[PBEsol] MnCd3 (space group No. 123): density of states within about 0.4 eV of the Fermi level = 0.505 states/eV per atom, largest spin moment on one atom = 3.517 μB
[PBEsol] Y2CoZn4Pb4 (space group Pmm2): density of states within about 0.4 eV of the Fermi level = 0.503 states/eV per atom
[r2SCAN+rVV10] ReMo3S8 (space group Imm2): density of states within about 0.4 eV of the Fermi level = 0.229 states/eV per atom
[PBE+D3] Ba3Au2 (space group R-3), -2% biaxial strain in the (0001) plane: density of states within about 0.4 eV of the Fermi level = 0.802 states/eV per atom
[LAK] Pt8GeSi7 (space group Pm), +2.4% biaxial strain in the (001) plane: density of states within about 0.4 eV of the Fermi level = 0.253 states/eV per atom
[r2SCAN+D3(BJ)] HfZrTa2Se8 (space group P2/m), +4.5% biaxial strain in the (001) plane: density of states within about 0.4 eV of the Fermi level = 0.506 states/eV per atom, energy relative to the unstrained cell = 42.69 meV/atom, mean in-plane stress, positive in tension = 5.971 GPa
[PBEsol] Ba2YCu3O8 (space group No. 123), -1% biaxial strain parallel to (001): density of states within about 0.4 eV of the Fermi level = 0.511 states/eV per atom, energy relative to the unstrained cell = 2.923 meV/atom, mean in-plane stress, positive in tension = -3.587 GPa
[LDA] Ni4P3S5 (space group No. 146): density of states within about 0.4 eV of the Fermi level = 0.550 states/eV per atom
[PBE+D3(BJ)] TaWMo2Se8 (space group No. 156), +1% biaxial strain parallel to (0001): density of states within about 0.4 eV of the Fermi level = 0.197 states/eV per atom, energy relative to the unstrained cell = 2.596 meV/atom, mean in-plane stress, positive in tension = 2.129 GPa
[r2SCAN+rVV10] Mo3HfS8 (space group No. 187): density of states within about 0.4 eV of the Fermi level = 0.103 states/eV per atom
[r²SCAN] Na9Ga4 (space group No. 63), at a pressure of 2 GPa (remark: doubtful): density of states within about 0.4 eV of the Fermi level = 0.356 states/eV per atom
[r²SCAN] ZrNbN2 (space group No. 74), [100] axis strained uniaxially by -0.5%: density of states within about 0.4 eV of the Fermi level = 0.384 states/eV per atom, energy relative to the unstrained cell = 0.351 meV/atom, uniaxial stress, positive in tension = -1.847 GPa
[r²SCAN] ordered Ta5Ge1.5Si1.5 (space group No. 42), [100] axis strained uniaxially by +1%: density of states within about 0.4 eV of the Fermi level = 0.350 states/eV per atom, energy relative to the unstrained cell = 1.451 meV/atom, uniaxial stress, positive in tension = 2.962 GPa
[rev-vdW-DF2] Hf2ZrNbO8 (space group No. 115), +0.5% biaxial strain parallel to (110) (remark: doubtful): density of states within about 0.4 eV of the Fermi level = 0.260 states/eV per atom
[optB88-vdW] WMoTe4 (space group Pmn21): density of states within about 0.4 eV of the Fermi level = 0.320 states/eV per atom
[WC] HfMo2N3 (space group No. 12), ordered C2/m structure with 50% unlike-atom pairs: density of states within about 0.4 eV of the Fermi level = 0.314 states/eV per atom
[LDA] Ti4NiP (space group No. 124), +1.5% biaxial strain parallel to (100): density of states within about 0.4 eV of the Fermi level = 1.053 states/eV per atom
[PBEsol] TaNSe (space group No. 14): density of states within about 0.4 eV of the Fermi level = 0.143 states/eV per atom
[WC] Ta3SnS6 (space group No. 193): density of states within about 0.4 eV of the Fermi level = 0.258 states/eV per atom
[AM05] La3Sn4 (space group Cmcm), -2.25% uniaxial strain along [010]: density of states within about 0.4 eV of the Fermi level = 0.535 states/eV per atom
[rev-vdW-DF2] NbW3S8 (space group No. 44), -2% biaxial strain parallel to (010): density of states within about 0.4 eV of the Fermi level = 0.293 states/eV per atom, energy relative to the unstrained cell = 13.53 meV/atom, mean in-plane stress, positive in tension = -5.945 GPa
[revPBE] PdNiSi2 (space group P21/m): density of states within about 0.4 eV of the Fermi level = 0.285 states/eV per atom
[PW91] ordered Zr0.5Hf0.5Ge (space group No. 59): density of states within about 0.4 eV of the Fermi level = 0.432 states/eV per atom
[PBE] CuCo2S4 (space group Fd-3m): density of states within about 0.4 eV of the Fermi level = 0.457 states/eV per atom